DFT results

| Crystal | Symmetry | Case | expt. | Theory | Result |
|---|---|---|---|---|---|
| monoclinic LaSr2BaO4 | Cm, no. 8 | - | - | SOGGA | energy of formation -2.7 eV per atom |
| Zn2Cd2SeS3 | P1 | - | - | r²SCAN+rVV10 | calculated band gap 1.6 eV |
| tetragonal V2WTaGe2 | P4mm, no. 99 | - | - | MACE-MPA-0 (machine-learned potential) | volume 15 Å³ per atom |
| GaAsO4 | I41/amd | - | - | DD-r²SCANH | calculated band gap 5.0 eV |
| orthorhombic Ta2CaO6 | Imm2, no. 44 | - | Ta2CaO6 (phase not stated): band gap = 4.0 eV | r2SCAN | calculated band gap 3.0 eV |
| tetragonal Au3YP | P4mm, no. 99 | - | - | HSE06 | calculated band gap 0.0 eV |
| orthorhombic Rh3MgB | Amm2, no. 38 | - | - | r2SCAN | lattice constant a 2.889 Å; lattice constant b 5.602 Å; lattice constant c 8.165 Å; density 8.642 g/cm³; mean distance to the nearest neighbour 2.091 Å |
| Heusler GaFe2Cr | - | - | - | r2SCAN | lowest optical phonon at the zone centre (negative if imaginary) 172.3 cm⁻¹ |
| trigonal Pt2HfSe5Te | P3m1, no. 156 | -2.4% biaxial strain in the (0001) plane | - | vdW-DF3-opt2 | volume 23 Å³ per atom |
| monoclinic ordered Sc0.5In0.5N | P2/m, no. 10 | - | - | PET-OMat-S (machine-learned potential) | shear modulus (Hill average) 100.4 GPa; Young's modulus (Hill average) 253.5 GPa; Poisson's ratio (Hill average) 0.262; longitudinal speed of sound in a polycrystal 7.006 km/s; transverse speed of sound in a polycrystal 3.979 km/s; elastic Debye temperature 570.7 K |
| W2TiAl | P42/mmc | - | - | PET-OMAD-S (machine-learned potential) | volume 15 Å³ per atom |
| In4N2PAs | Pm | - | - | r2SCAN | lattice constant a 6.470 Å; lattice constant b 3.855 Å; lattice constant c 6.712 Å; density 5.885 g/cm³; mean distance to the nearest neighbour 2.284 Å; β of the conventional cell 90.04 ° |